| crystal | space group | case | theory | remark | result |
|---|---|---|---|---|---|
| PtCuPTe2 | Cmc21 | +1% biaxial strain in the (100) plane | r²SCAN | - | unit-cell edge length a 3.952 Å; unit-cell edge length b 17.51 Å; c 6.314 Å; density ρ 8.281 g/cc; mean NN distance 2.493 Å; minimum first-shell distance around Te 2.502 Å |
| PbCd<sub>2</sub>SnS<sub>4</sub> | Pmmm | - | LAK | doubtful: it includes the strain energy of another functional's geometry | enthalpy of formation -0.62 eV/atom |
| PbH<sub>2</sub>S<sub>2</sub> | P-3m1 | - | rVV10 | - | K<sub>0</sub> 20 GPa |
| MgCdMn<sub>2</sub>Te<sub>4</sub> | R3m | - | MACE-MPA-0 (machine-learned potential) | not the ground state | average volume per atom 34.4 Å3/atom |
| Al7P6Sb | Cm | at 0.5 GPa | GFN1-xTB (tight binding) | - | average volume per atom 21.7 Å3/atom |
| Ga<sub>5</sub>AlP<sub>2</sub>Sb<sub>4</sub> | C2 | - | PET-MAD-S 1.6 (machine-learned potential) | - | enthalpy of formation -0.31 eV/atom |
| C6H8Al2O4 | P-1 | at 6 GPa | PET-OMat-S+D3(BJ) (machine-learned potential) | - | average volume per atom 8.1 Å3/atom |
| RhC<sub>6</sub>N<sub>6</sub>H<sub>3</sub> | P-31m | +1.2% (0001) biaxial strain | PBEsol | - | m<sub>e</sub>* 2.07 m_e |
| Co4Au | I4/m | spins alternating (001) planes | HISS | - | near-Fermi-level density of states (DOS, window half-width ≈ 0.4 eV) 0.274 states/eV per atom; largest on-site spin moment 1.846 Bohr magnetons |
| TiZrW2C4 | P2/m | - | HSE06 | - | enthalpy of formation -0.48 eV/atom |
| hexagonal La2O3 | P-3m1 | - | r²SCAN | doubtful | harmonic mean of the directional hole effective masses 1.968 m_e |
| Nb<sub>2</sub>IrGa<sub>3</sub> | R-3m | - | PBEsol | - | near-Fermi-level density of states (DOS, window half-width ≈ 0.2 eV) 0.570 states/eV per atom |
| UCo<sub>4</sub>In | F-43m | - | MGGAC | doubtful | net magnetic moment μ 0.39 μB per atom |
| VPd<sub>2</sub> | Immm | +2% (010) biaxial strain | LDA | - | near-Fermi-level density of states (DOS, window half-width ≈ 0.2 eV) 0.884 states/eV per atom; average v<sub>F</sub> 3.645 10⁵ m/s |
| In<sub>4</sub>AlP<sub>2</sub>Sb<sub>3</sub> | Imm2 | - | AM05 | - | calculated energy band gap 0.00 eV |
| Nb3SnC | Cmcm | +3% biaxial strain in the (100) plane, other dimensions held | r²SCAN | doubtful | near-Fermi-level density of states (DOS, window half-width ≈ 0.2 eV) 0.689 states/eV per atom; ΔE vs. the undeformed cell 32.37 meV atom⁻¹ |